DFT results

With r²SCAN, we obtain for C54 TiSi2 a maximum first-shell bond length around titanium of 2.780 Å.